According to r²SCAN, FeNi2Zn (I4/mmm) has an electronic density of states at the Fermi level N(EF) of 0.29 per eV per atom.
According to r²SCAN shifted to the HSE06 gap, Li2MgPd3O8 (R-3m) has an energy at which direct absorption first reaches 1 per micrometre of 3.09 eV, a calculated blueshift of the absorption onset from the bandgap of 0.19 eV, an energy at which direct absorption first reaches 10 per micrometre of 3.72 eV, a direct absorption coefficient at 589 nm of 0.00 per μm and a photovoltaic efficiency limit of a 0.5 μm film from direct optical transitions of 4.1 %.
According to r²SCAN+rVV10, LaPd2Bi2 (P21/m) has an imaginary part of the dielectric constant due to interband transitions at 3 eV of 11 and an imaginary part of the dielectric constant due to interband transitions at 5 eV of 7.9.
According to r²SCAN, Mg2Pt4In3 (Cmce) has an imaginary part of the dielectric constant due to interband transitions at 0.5 eV of 111, an imaginary part of the dielectric constant due to interband transitions at 0.75 eV of 65, an imaginary part of the dielectric constant due to interband transitions at 1 eV of 42, an imaginary part of the dielectric constant due to interband transitions at 1.25 eV of 25, an imaginary part of the dielectric constant due to interband transitions at 1.5 eV of 20 and an imaginary part of the dielectric constant due to interband transitions at 2 eV of 14.